First-principles data

Crystal & Space group & Case & Method & Distance between Li and its nearest neighbor P in the +4 charge state [Å] & Displacement of Li from the lattice site in charge state +4 [Å] & Distance between Li and its nearest neighbor P in the -1 charge state [Å] & Displacement of Li from the lattice site in charge state -1 [Å] & Distance between Li and its nearest neighbor P in the -2 charge state [Å] & Displacement of Li from the lattice site in charge state -2 [Å] \\
\hline
InAl3P4 & P-43m & Li on Al's site, an ordered alloy & r2SCAN & 2.52 & 2.45 & 2.39 & 0.08 & 2.41 & 0.01 \\